Simulation summary

Task: estimate the MACE-MPA-0 (machine-learned potential) result for orthorhombic Sr₂In₂Bi [#65] (remark: doubtful: it relaxed to a cell whose proportions differ from the given one's by over 8%).
Answer: K_0 29 GPa

Task: estimate the r2SCAN meta-GGA result for tetragonal Pt₅Mn [#123] (remark: not the ground state).
Answer: K_0 234 GPa

Task: estimate the PET-OMat-S (machine-learned potential) result for IrCuNi2Al4 [R-3m].
Answer: K_0 161 GPa

Q: What does r2SCAN meta-GGA give for MgLa2SiS6 [R-3]?
A: The K_0 is 69 GPa.

Task: estimate the PET-OMat-S (machine-learned potential) result for rhombohedral HgZn₃S₃Te [#160].
Answer: K_0 54 GPa

Q: What does r2SCAN meta-GGA give for tetragonal MgScIn₆ [#123]?
A: The K_0 is 54 GPa.

Task: estimate the r2SCAN meta-GGA result for Mg2CuAlS4 [I-42m] (on the lattice of Mg2CuAlSe4).
Answer: K_0 33 GPa

Q: What does r2SCAN meta-GGA give for Ru3Co3Ni2 [Immm] (on the lattice of Fe3Co3Ni2) (remark: doubtful)?
A: The K_0 is 287 GPa.

Task: estimate the r2SCAN meta-GGA result for Pb3ZnSSe3 [Cm] (on the lattice of Pb3CdSSe3).
Answer: K_0 20 GPa

Q: What does PET-MAD-S 1.6 (machine-learned potential) give for Ag2TcF6 [P-3m1]?
A: The K_0 is 60 GPa.

Q: What does PET-OMat-S (machine-learned potential) give for CrFe2Ru [I-4m2]?
A: The K_0 is 54 GPa.

Task: estimate the MACE-MPA-0 (machine-learned potential) result for CoFe2Zn [P4mm].
Answer: K_0 156 GPa

Task: estimate the HSE06 hybrid DFT result for triclinic Ag₂Zn₂AlGaTe₆ [#1].
Answer: K_0 45 GPa

Task: estimate the CAM-B3LYP result for tetragonal CsAgO [#139] (at the lattice parameters of CsAuO).
Answer: K_0 24 GPa

Task: estimate the r2SCAN meta-GGA result for orthorhombic TiNb₃B₄ [#25].
Answer: K_0 258 GPa

Q: What does GFN1-xTB (tight binding) give for SnGe9Si2 [P-4m2]?
A: The K_0 is 69 GPa.